orthorhombic CdRb2O2 (#60), (001)-oriented surface, 6.3 Å film by PET-OMat-S (machine-learned potential) → surface energy 0.2 J/m2
Sr2PbGe2 (Cmmm), (100) surface, 6.0 Å film by v2-sregTM → work function 3.4 eV